* Cu2O(100) with 5.6 bridging OH per nm² (a model of copper's native oxide), reaction O-H* + AlMe3 → O-AlMe2* + CH4 (AlMe3 = trimethylaluminium), 1.43 nm² cell: r²SCAN+rVV10 Al-O distance of the bond formed in the reaction, in the product geometry 1.71 Å
* perovskite-phase CaTiO3, (001) film clamped to the lattice of SrMoO3, space group Pmn21, pseudocubic axes a ≤ b, single domain at 0 K and fixed strain: GGA-PBEsol (remark: the same calculation in r2SCAN+rVV10 missed its lab check; the cell is polar, so this may be a frozen ferroelectric's response; r2SCAN+rVV10 overestimates undoped CaTiO3's permittivity) lowest principal value of the static dielectric constant κ 31.1, median eigenvalue of the static permittivity tensor εs 38.6, maximum static dielectric eigenvalue ε_max 47.2
* monoclinic (P21/c) ZrO2 with Sr on 6.25% of the cation sites and compensating vacancies on 3.12% of the O sites, clamped to the polar phase's (001) plane at 0% biaxial strain, in its own lowest orientation, one quasi-random Zr30Sr2O62 cell: r²SCAN+rVV10 Q_Bader(Sr), mean 1.59 e, Q_Bader(Zr), mean 2.67 e, Q_Bader(O), mean -1.34 e
* pristine Cu(111), reaction [C2H3O2]* + HfCp(NMe2)3 → NMe2* + [C2H3O2]Hf(C5H5)(NMe2)2* (HfCp(NMe2)3 = (cyclopentadienyl)tris(dimethylamido)hafnium) at a full inhibitor layer of acetic acid (bound by AcOH → C2H3O2* + ½ H2; 6.7 per nm²), 1.48 nm² supercell, gas pressure 10 Pa: transition-state theory on rev-vdW-DF2//r²SCAN+rVV10 (remark: not checked against measurements; a surface atom is drawn up, over an unknown barrier; from a constrained structure, not a true saddle; the final products' energy is unknown; with estimated vibrations) log10(net TOF / s⁻¹) at 150 °C, without competing reactions -27.9, log10(net TOF / s⁻¹) at 250 °C, without competing reactions -23.1, log10(net TOF / s⁻¹) at 350 °C, without competing reactions -19.7
* a regular Si-N bond near the interface of nitrided SiO2 on Si(001), 1.5 Å into the amorphous SiO2 from interface 1, total charge 0, reaction: Si-N + H2 → Si-H + H-N: HISS (remark: one path at one site in one model; may include a change elsewhere in the stack; not checked against measurements) backward barrier 2.15 eV
* amorphous TiO2 with 4.1 OH per nm², reaction Ru(tmm)(CO)3 → Ru(tmm)(CO)2* + CO (Ru(tmm)(CO)3 = tricarbonyl(trimethylenemethane)ruthenium) at a full inhibitor layer of pyridine (bound by pyridine + H* → C5H6N*; 1.4 per nm²), 1.46 nm² cell, gas at 10 Pa: transition-state theory on r²SCAN+rVV10 (remark: not checked against measurements; an unconfirmed saddle; one patch of a glass that a learned potential made; the reference layer relaxed to a lower form; with estimated vibrations) Arrhenius Ea of the reaction from the adsorbed state at 250 °C 1.71 eV, log10 of the attempt frequency for reaction from the adsorbed state in s⁻¹ at 250 °C 12.7, base-10 logarithm of the unimolecular rate constant from the adsorbed state in s⁻¹ at 250 °C -3.8, log10 of the backward rate constant (s⁻¹) at 250 °C 6.9, base-10 logarithm of the reactive sticking coefficient, 250 °C -15.2
* Na-Y co-doped wurtzite ZnO with 4.17% Na and 4.17% Y on the cation sites, zero stress, one Zn44Na2Y2O48 special quasirandom structure (SQS): GGA-PBEsol (remark: the same calculation in r2SCAN+rVV10 missed its lab check) high-frequency dielectric constant perpendicular to the c axis 4.92, ε∞,∥ 4.99
* a-In–Ga–Zn–O with cation ratio In:Ga:Zn = 4:2:3, O atom (bonded to 2 In, 1 Ga and 1 Zn; 2.47 Å from the defect) at an O vacancy (charge 0; the missing O was bonded to 2 In and 2 Zn; nearest metals In at 2.1 Å, Zn at 2.1 Å, Zn at 2.6 Å, In at 3.2 Å and In at 3.5 Å): r²SCAN (remark: not checked against measurements; a learned potential made the glass; it may ionize in a larger cell; includes a lasting rearrangement of the glass; with the core hole its sign may differ) initial-state contribution to the O 1s binding energy shift from the average over O atoms in the defect-free film 0.09 eV, initial-state O 1s core-level binding energy shift relative to the same atom in the defect-free structure 0.31 eV
* elementary step CoH(PF3)* + * → Co(PF3)* + H* on CoSi2(111) with Si termination: rev-vdW-DF2 (remark: this method puts whole depositions too far uphill) reaction energy at infinite separation of the adsorbed species -0.20 eV
* gas-phase reaction AsH2Me → AsH2 + Me: a collision-limit estimate on CCSD(T)//PBE0-D3(BJ) (remark: not checked against measurements) upper bound on log10(k∞/s⁻¹) at 200 °C -11.0, upper bound on log10(k∞/s⁻¹) at 300 °C -6.0, upper bound on log10(k∞/s⁻¹) at 400 °C -2.4
* rhombohedral LaAlO3 (space group R-3c), vacancy of La, charge -3, atom: Al with 6 O at 1.86 to 1.94 Å, 3.2 Å from the defect: r²SCAN ΔSCF (remark: such values missed their lab check, which had only other elements) Al 2p binding energy shift with respect to the pristine bulk -0.30 eV, initial-state Al 2p binding-energy shift with respect to the pristine crystal -0.32 eV, screening contribution to the Al 2p binding-energy shift with respect to the pristine crystal 0.02 eV
* near-interface Si dangling bond with three N back-bonds at Si3N4 on both polar faces of Al0.25Ga0.75N, 1.0 Å into the amorphous Si3N4 from interface 2, the N face, (000-1), of Al0.25Ga0.75N against Si3N4, total charge +1, reaction: Si-H + H on an anion → bare Si + H2: HSE (remark: one path at one site in one model; the bonds that change differ from those named; the end is hardly a minimum; not checked against measurements) final-state energy minus the summed energies of the lone neutral dangling bond, gas-phase H2 and a hole at the Al0.25Ga0.75N valence band edge -2.70 eV
* (0001) surface of β-Si3N4 with NH2 and NH coverages of 6.0 and 6.0 nm⁻², F atom (in ClF, which has no bond to the surface; bonded to Cl; accepting an H bond from N) of reacted ClF3 (split into ClF2 (with no bond to the surface) and F (on N)), surface concentration Γ = 0.67 nm⁻²: r²SCAN ΔSCF on r²SCAN+rVV10 geometries (remark: not checked against measurements; other products may be lower) initial-state part of the F 1s shift (relative to F bonded to Cl in gaseous ClF3, the mean over its unlike such atoms) -3.14 eV
* the gas-phase reaction Zr(tBu)4 → Zr(tBu)3 + tBu: a collision-limit estimate on ωB97M(2)//PBE0-D3(BJ) (remark: not checked against measurements) upper bound on log10(k∞/s⁻¹) at 200 °C -7.1, upper bound on log10(k∞/s⁻¹) at 300 °C -2.1, upper bound on log10(k∞/s⁻¹) at 400 °C 1.4
* LiYCu2P2 (space group P-3m1, trigonal): r²SCAN lattice parameter a 3.962 Å, length of lattice vector c 6.605 Å
* the reaction MoO2F* → MoO2* + F* on Mo(110) precovered with 7.1 C per nm², 1.12 nm² cell: optB88-vdW//rev-vdW-DF2 (remark: this method puts whole depositions too far uphill; the surface itself rearranges; the layer rearranges into a higher form than its reference, and a lower one may exist; the layer has a lower arrangement that the search missed; the search may have missed a lower arrangement of the layer; may include a further rebuilding of the surface) reaction energy at infinite separation of the adsorbed species -0.98 eV